Calculated properties

## Pd2AuAl3 (space group P4/mmm), on the lattice of Pd2NiAl3
r²SCAN results
electrical resistivity at 300 K: 6.1 μΩ-cm

## As2 Ba1 Zr1 (space group P63/mmc)
optB88-vdW results
volume: 27.4 Å³/atom

## Ag1 La5 S8 (space group F-43m)
PET-MAD-S 1.6 (machine-learned potential) results
heat of formation: -2.15 eV atom⁻¹

## ordered Ge0.5Si0.5O2 (space group Cmmm), -3% biaxial strain in (001), no Poisson relaxation
rigid-ion Morse (force field) results
E(ε) − E(0): 35.43 meV per atom
mean biaxial stress (tension positive): -23.29 GPa

## ordered Hg0.2Zn0.8S (space group I-4m2)
r2SCAN+D4 results
lowest zone-center optical phonon frequency (negative if imaginary): 25.37 1/cm
average high-frequency dielectric constant: 6.012
static refractive index n(0) averaged over directions: 2.452

## C1 Ge1 Si3 (space group R3m)
HSE06 results
N(E) within ~0.2 eV of EF: 0.056 states/eV per atom

## L10 TaIr, uniaxial strain ε = +1% along [100]
LDA results
remark: without LO-TO splitting
maximum zone-center phonon frequency (no LO-TO splitting): 185 1/cm

## L10 VPt, +4.5% biaxial strain parallel to (100)
PET-OMat-S (machine-learned potential) results
remark: without LO-TO splitting
maximum zone-center phonon frequency (no LO-TO splitting): 168 1/cm

## Cd1 La1 Mg1 Sc1 (space group F-43m), uniaxial strain ε = +1% along [100]
HSE06 results
N(E) within ~0.2 eV of EF: 0.853 states/eV per atom
avg. Fermi velocity vF: 3.104 10⁵ m/s
E(ε) − E(0): 0.598 meV per atom
uniaxial stress σ (positive in tension): 0.723 GPa

## Ge4 Se6 Sn1 (space group C2/m)
AM05 results
remark: doubtful: it includes the strain energy of another functional's geometry
heat of formation: -0.24 eV atom⁻¹

## As2 O2 Sr2 Te3 (space group C2/m)
r²SCAN results
volume: 25.7 Å³/atom

## Cu1 Pd3 Sn2 (space group P4/mmm)
MACE-MPA-0 (machine-learned potential) results
remark: without LO-TO splitting
maximum zone-center phonon frequency (no LO-TO splitting): 160 1/cm

## Hf1 Lu2 N3 (space group P-3m1), using the Y2HfN3 cell parameters
LDA+SOC results
N(E) within ~0.2 eV of EF: 0.182 states/eV per atom

## C1 Ge2 Si1 Sn4 (space group Amm2), uniaxial strain ε = +0.8% along [100]
r²SCAN results
N(E) within ~0.2 eV of EF: 0.162 states/eV per atom
E(ε) − E(0): 0.388 meV per atom
uniaxial stress σ (positive in tension): 0.709 GPa

## ordered La3GeSe0.5S1.5 (space group C2)
r²SCAN results
Se–neighbour distance averaged over the 6 closest atoms: 3.079 Å
S–neighbour distance averaged over the 6 closest atoms: 3.027 Å

## Al2 Ca1 La1 Si2 (space group P-3m1)
PBEsol results
elastic stiffness constant C33: 76.69 GPa
elastic stiffness constant C44: 53.22 GPa
free-carrier plasma energy averaged over all directions: 3.472 eV
intraband plasma frequency ωp (E ∥ ab): 3.639 eV
Drude plasma energy ħω_p along the c axis: 3.111 eV
ρ0λ averaged over transport directions: 19.94 10⁻¹⁶ Ω m²